DFT results

DFT (PBEsol) gives aluminum at the carbon position (AlC) in CSi₇ (R3m, #160) (1 out of 4) a substitutional energy of -1.18 eV. PET-OMat-S+D3(BJ) (machine-learned potential) gives germanium at the aluminum position (GeAl) in orthorhombic cesium aluminum hydride (1 out of 4) a substitutional energy of 1.49 eV. WC predicts that N substituting for O (site 4 of 4) in MgTa2O6 (Pmn21) (1 in 24) (remark: doubtful: it includes the strain energy of another functional's geometry) has a substitutional energy of 4.92 eV. DFT (PBE) gives oxygen at the nitrogen position (ON) (site 3 of 4) in alpha-germanium nitride (1 out of 16) (remark: doubtful) a substitutional energy of -0.66 eV. PET-OMat-S (machine-learned potential) predicts that phosphorus at the silicon position (PSi) (site 4 of 8) in ordered Ge₀.₀₆₂₅Si₀.₉₃₇₅ (Amm2, #38) (1 out of 30) has a substitutional energy of 0.11 eV. DFT (PBEsol) gives Zn substituting for Ga (site 2 of 2) in BaGa2 (P4/nmm) (1 in 16) a substitutional energy of 0.55 eV. DFT (PBEsol) gives silver at the silicon position (AgSi) in hafnium silicate (F4̄3m, #216) (1 out of 4) a substitutional energy of 12.29 eV. optB88-vdW predicts that vanadium at the tungsten position in NaNbWO₆ (R3, #146) (1 out of 4) (remark: doubtful: it includes the strain energy of another functional's geometry) has a substitutional energy of 1.57 eV. DFT (PBEsol) predicts that iodine at the selenium position (ISe) (next to 2 Ta and 1 Zr) in a sheet of HfZrTaSe₆ (1 out of 18) has a substitutional energy of -0.03 eV. DFT (PBEsol) predicts that Ge substituting for B in Li3BN2 (P42/mnm) (1 in 4) (remark: doubtful) has a substitutional energy of 4.22 eV. MACE-MPA-0 (machine-learned potential) gives nitrogen at the oxygen position (NO) (site 2 of 2) in magnesium orthosilicate (P3̄m1, #164) (1 out of 24) a substitutional energy of 4.90 eV. DFT-LDA gives selenium at the tellurium position (SeTe) (next to 3 W) in ordered W₀.₅Mo₀.₅Te₂ (P6̄m2, #187) (1 out of 16) (remark: doubtful: it includes the strain energy of another functional's geometry) a substitutional energy of -0.67 eV. MACE-MPA-0 (machine-learned potential) predicts that S substituting for Se (next to 3 W) in WMo3Se2Te6 (P3m1) (1 in 6) (remark: doubtful: it includes the strain energy of another functional's geometry) has a substitutional energy of -0.09 eV. DFT (PBEsol) gives Ca substituting for Sr in SrGa2 (P6/mmm) (1 in 8) a substitutional energy of 0.11 eV. SevenNet-0 (machine-learned potential) predicts that carbon at the germanium position (CGe) (site 4 of 4) in ordered GeS₀.₅Te₀.₅ (Cm, #8) (1 out of 16) (remark: doubtful: it relaxed to a cell whose proportions differ from the given one's by over 8%) has a substitutional energy of 3.14 eV. SevenNet-0 (machine-learned potential) predicts that gallium at the tin position (GaSn) in SnSi₂C₃ (P3m1, #156) (1 out of 4) has a substitutional energy of -0.83 eV. DFT (PBEsol) gives As substituting for Sn in SnGe7 (Cm) (1 in 4) a substitutional energy of 0.14 eV. SevenNet-l3i5 (machine-learned potential) predicts that gallium at the cadmium position (GaCd) (next to 1 S and 3 Se) in HgCd₂S₂Se (P3m1, #156) (1 out of 8) has a substitutional energy of -0.12 eV. PET-OMat-S (machine-learned potential) predicts that bismuth at the indium position (BiIn) in Mo₃InSe₃ (P6₃/m, #176) (1 out of 4) has a substitutional energy of 1.60 eV. SevenNet-l3i5 (machine-learned potential) predicts that niobium at the hafnium position (NbHf) in AgHf₂Sb₃ (P4̄m2, #115) (1 out of 8) has a substitutional energy of 1.00 eV. PET-OMat-S (machine-learned potential) predicts that Si substituting for In (next to 3 As and 1 P) in In2GaPAs2 (P3m1) (1 in 8) has a substitutional energy of 0.41 eV. MACE-MPA-0 (machine-learned potential) gives Sn substituting for Ge in ScGaGeSiO7 (P1) (1 in 4) a substitutional energy of 0.61 eV. PW91 gives antimony at the silicon position (SbSi) (3-fold site) in Si₂CGe (P3m1, #156) (1 out of 18) (remark: doubtful: it includes the strain energy of another functional's geometry) a substitutional energy of 0.72 eV. DFT (r2SCAN) predicts that Al substituting for Si (site 6 of 6) in SiGe (P1) (1 in 24) (remark: doubtful) has a substitutional energy of 0.35 eV.